| Formula | Symmetry | Case | Functional | Remark | Formation enthalpy [eV atom⁻¹] |
|---|---|---|---|---|---|
| TiVO4 | Cmmm | - | PBEsol | doubtful: it includes the strain energy of another functional's geometry | -2.86 |
| HSnPO3 | Cc | - | rev-vdW-DF2 | - | -1.63 |
| CaPbHfTiO6 | Pm | - | MACE-MPA-0 (machine-learned potential) | - | -2.98 |
| BaLa2HfO6 | P2_1/c | - | PBEsol | - | -3.35 |
| AlBP2 | C2/m | - | PET-OMAD-S (machine-learned potential) | - | -0.21 |
| MgZn5O6 | R3 | - | rSCAN | doubtful: it includes the strain energy of another functional's geometry | -1.89 |
| AuSbS2 | P4mm | - | PBE+D3(BJ) | - | -0.08 |
| CsLaZnTe3 | Cmcm | - | PBE | - | -1.17 |
| ordered Mg0.2Zn0.8O | Cm | - | WC | doubtful: it includes the strain energy of another functional's geometry | -1.78 |
| SnPbSi4Ge6 | Cm | - | LDA | doubtful: it includes the strain energy of another functional's geometry | 0.09 |
| InBP2 | R3m | - | PET-MAD-S 1.6 (machine-learned potential) | - | 0.05 |
| Sr2CdSi2O7 | P-42_1m | - | LAK | - | -2.99 |
| Ta2NbWO6 | Cm | - | LDA | - | -2.62 |
| HfNbSe4 | P2/m | nanosheet, 1-layer | r2SCAN | doubtful: it includes the strain energy of another functional's geometry | -1.18 |
| Au3In | Pmmn | - | vdW-DF-cx | doubtful: it includes the strain energy of another functional's geometry | -0.13 |
| Sc9B3In2Sn | P-3m1 | - | TPSS | doubtful: it includes the strain energy of another functional's geometry | -0.49 |
| InCu3O2 | R-3m | - | r2SCAN | - | -0.51 |
| O3-LiMoO2 | - | - | PBEsol | - | -1.96 |
| SnGeSi4 | P3m1 | - | PBE | - | 0.10 |
| BiSbTe3 | P2/m | - | optB88-vdW | doubtful: it includes the strain energy of another functional's geometry | -0.16 |
| Na4CrSO8 | Amm2 | - | PBE | doubtful: it includes the strain energy of another functional's geometry | -1.85 |
| RuNi6Al7 | P4/mmm | - | revPBE | - | -0.64 |
| ZnCr2Se4 | Fd-3m | - | PET-OMat-S (machine-learned potential) | - | -0.60 |
| AgSb2AlSe5 | P3m1 | - | r²SCAN+rVV10 | doubtful: it includes the strain energy of another functional's geometry | -0.38 |